| crystal | case | method | remark | harmonic wavenumber [cm-1] |
|---|---|---|---|---|
| α-cristobalite SiO₂(101) slab bearing 4.9 single silanols (≡Si-OH) per square nanometer of surface | band of the O-H stretch of OH bonded to Hf (the highest in wavenumber of 3 such; one mode per cell) at the reacting site after the step O-HfCl(OH)2* + H2O → O-Hf(OH)3* + HCl (earlier: HfCl4 binds at O-H and loses Cl as HCl, then H2O replaces the grafted group's Cl with OH, releasing HCl (twice)), 1.6 nm² cell | rev-vdW-DF2 | such values missed their lab check in r2SCAN+rVV10; the product may have lower forms | 3804 |